First-principles data

GGA-PBEsol predicts that a (100)-oriented film of YZrAs (around 8 Å in thickness, indices relative to the ordered structure's axes) has a theoretical band gap of 0.00 eV. r2SCANh predicts that Na6TeSeH2 in Fm-3m, no. 225 has a theoretical band gap of 3.95 eV. LAK gives Sr2BiSbO4BrCl in Pm a theoretical band gap of 3.92 eV. HISS gives a (001)-oriented film of ThN (about 13 Å thick, with zirconium in place of the outermost thorium) a theoretical band gap of 0.00 eV. r²SCAN predicts that CoGe2 in C2/m, no. 12 has a theoretical band gap of 0.00 eV. Experiment gives CoGe2 (phase not stated) a band gap of 0 eV (metallic, no gap). HSE gives a Ti2VGe6(0 0 1) slab in C222, no. 21 (6.7 Å thick) a theoretical band gap of 0.00 eV. HSE gives Sc3Pt3CuGe2 in P-62m, no. 189 a theoretical band gap of 0.00 eV. HSE gives an ErSeO3Cl(0 1 0) slab in Pnma, no. 62 (10.4 Å thick) (remark: doubtful) a theoretical band gap of 5.32 eV. HSE gives UTi2O6 in C2/m (remark: doubtful) a theoretical band gap of 1.32 eV. mBEEF predicts that Pd8InGa2 in Immm has a theoretical band gap of 0.00 eV. HSE gives CaMg6Gd in P-6m2 a theoretical band gap of 0.00 eV. HSE12s gives a Co2Cu5(1 0 0) slab in C2/m, no. 12 (8.2 Å thick) a theoretical band gap of 0.00 eV.